DFT results

DFT (r2SCAN) run on Cs4OI2 (space group I4/mmm) finished: electron effective mass = 0.37 electron masses
DFT (r2SCAN) run on Zn3Cd2MgS6 (space group #25) finished: electron effective mass = 0.20 electron masses